DFT-r2SCAN predicts that LaRhIrP2 (P4/nmm) has a wavelength (dip in reflectance) of 440 nm and a reflectance (dip in reflectance) of 38 %. DFT-r2SCAN predicts that Mg4Cu3Au (P4/mmm) has a wavelength (dip in reflectance) of 610 nm and a reflectance (dip in reflectance) of 77 %.